Simulation summary

reduced-density amorphous InGaZnO₄ (ρ = 4.75 g cm⁻³), Zn atom (neighbours O at 1.88 and 1.98 Å; H at 1.69 Å; nearest metal In at 2.66 Å; 1.69 Å from the defect) at an O vacancy holding one H (charge -1; as H on metal; the missing O was bonded to 2 In and 1 Zn; nearest metals Zn at 1.8 Å, In at 2.3 Å, In at 2.3 Å, Ga at 3.2 Å and Ga at 3.7 Å)
functional: LAK ΔSCF on r2SCAN geometries
remark: not checked against measurements; a learned potential made the glass; metals trap two of the electrons, and in HSE06 such forms are almost never as stable as charge +1; without the cell's charged background, about 0.2 eV higher per unit of positive charge
core-electron binding energy shift ΔCEBE of Zn 2p from the Zn mean in the defect-free film: 0.27 eV